Y₂ScAlO₆ (#12) / OFR2 / orientationally averaged effective hole mass (harmonic average): 1.066 m0
Cd₄SiGeO₈ (#216), keeping the Zn₄SiGeO₈ lattice / HSE06+BSE / index of refraction at 589 nm (excitons included): 1.944
Y₂SH₄ (#166) / LDA / bulk elastic modulus: 100 GPa
SrBe₂P₂ (#139) / PET-OMat-S (machine-learned potential) / elastic stiffness constant C44: 20.75 GPa / Hill-averaged Poisson ratio: 0.281 / longitudinal wave velocity of the polycrystalline aggregate: 5.762 km/s / polycrystalline shear wave velocity: 3.183 km/s / Debye temperature from elastic constants: 411.9 K
Cs₂TeCl₄Br₂ (#139) / PBEsol+D3 / orientationally averaged effective hole mass (harmonic average): 1.348 m0
Ba₃Ga₂O₆ (#139) / PBEsol / formation energy per atom: -2.40 eV per atom
InAu₂Sb (#6), -0.75% strain applied along the [010] axis / r2SCAN+SOC / atomic volume: 21.9 Å^3/atom
InAlBP₃ (#8), +1.2% strain applied along the [010] axis / DD-PBE0 / computed minimum direct band gap: 1.231 eV